Computed values

MgNiF4 (Cmmm), (100) surface, 9.9 Å film / DFT-PBE / conduction band minimum below the vacuum level: 6.64 eV
monoclinic GeSiN2O (P21), (100)-oriented surface, 14.4 Å film / DFT (LDA) / conduction band minimum below the vacuum level: 4.18 eV